Compound & Symmetry & Case & Method & Electronic density of states near the Fermi level (within about 0.4 eV) [states/eV per atom] \\
\hline
Ba$_{3}$ScZr$_{2}$O$_{9}$ (barium scandium zirconium oxide) & P-3m1 & potassium substituting for barium (KBa) (site 2 of 2), 1 in 6 & r²SCAN+SOC & 0.675 \\
HfTi4C5 & I4/m & Ta substituting for Ti, 1 in 12 & DFT-r2SCAN & 0.158 \\
Ti-Ni-Ga compound TiNi$_{6}$Ga & P4/mmm & - & r²SCAN+rVV10 & 0.740 \\
phi-AgIn$_{2}$ & I4/mcm & - & vdW-DF3-opt1 & 0.400 \\